| formula | system | theory | remark | decades of uptake selectivity, oxidised TiN over SiO2, at 250 °C | decades of uptake selectivity, oxidised TiN over SiO2, at 400 °C | decades of uptake selectivity, oxidised TiN over SiO2, at 550 °C |
|---|---|---|---|---|---|---|
| TiN(111) with a monolayer of O occupying the next N sites and an H:O ratio of 1:3 in that layer, versus amorphous SiO2 with 4.1 OH per nm² | initial uptake of MoOF4 with no inhibitor, gas-phase precursor at a pressure of 10 Pa | transition-state theory on r2SCAN+rVV10 (no better than guessing on published processes) | this method missed its lab check on sticking probabilities; first steps on ideal surfaces, not a film's selectivity; one patch of a glass that a learned potential made; the slab has a lower form; this approach missed its lab check on selectivity | 0.0 | 0.5 | 1.1 |